{"compound": "non-crystalline InGaZnO₄ formed by cooling at 270 kelvin per picosecond", "system": "O atom (bonded to 2 In and 1 Ga; 3.42 Å from the defect) at an O vacancy (charge 0; the missing O was bonded to 1 In, 1 Ga and 1 Zn; nearest metals Ga at 1.6 Å, In at 2.4 Å, Zn at 2.5 Å, Zn at 2.8 Å and In at 3.0 Å)", "method": "LAK on r2SCAN geometries", "remark": "such values missed their lab check; a learned potential made the glass; it may ionize in a larger cell", "NQCC C_Q for ¹⁷O [MHz]": 5.04}